DFT results

Formula & Case & Method & Remark & Quadrupole coupling C_Q of ⁷¹Ga [MHz] \\
\hline
amorphous phase of InGaZnO4 (3 K/ps quench) & Ga atom (bonded to 4 O; 3.48 Å from the defect) at an O vacancy (charge +2; the missing O was bonded to 3 In; nearest metals In at 1.9 Å, In at 2.3 Å, In at 2.3 Å, Ga at 3.0 Å and Ga at 3.5 Å) & HSE06 on r²SCAN geometries & such values missed their lab check; a learned potential made the glass & 10.6 \\